Calculated properties

At the SCAN level, Ga substituting for Zn in Mg6ZnAl [C2/m] (1 in 4) shows a density of states N(E) averaged over approximately EF ± 0.4 eV of 0.363 states/eV per atom.

At the rVV10 level, PtNiS4 [P-1, triclinic] shows a density of states N(E) averaged over approximately EF ± 0.4 eV of 0.363 states/eV per atom, a GH of 33.09 GPa, a Hill-averaged Young's modulus of 83.32 GPa and a Poisson's ratio (Voigt–Reuss–Hill average) of 0.259.

According to r2SCAN, a neutral vacant Rh site in La2Rh2Pd4B [P4/mmm, tetragonal] (36-atom cell) has a density of states N(E) averaged over approximately EF ± 0.4 eV of 0.181 states/eV per atom.

According to BEEF-vdW, substitutional Hf on the Y site in YZnNiGe2 [I-4m2, tetragonal] (1 in 5) has a density of states N(E) averaged over approximately EF ± 0.4 eV of 0.255 states/eV per atom.

According to mBEEF, substitutional Bi on the Sn site in RhSn2 [I4/mcm, tetragonal] (1 in 16) has a density of states N(E) averaged over approximately EF ± 0.4 eV of 0.381 states/eV per atom.

According to LDA, Mg8Pt2Bi3 [Cmmm, orthorhombic] has a density of states N(E) averaged over approximately EF ± 0.4 eV of 0.336 states/eV per atom.

According to PBEsol, ZrPtZn [P-62m] has a density of states N(E) averaged over approximately EF ± 0.4 eV of 0.618 states/eV per atom.

At the PBEsol level, a neutral vacant Po site in HfPo [P63/mmc, hexagonal] (36-atom cell) shows a density of states N(E) averaged over approximately EF ± 0.4 eV of 0.535 states/eV per atom.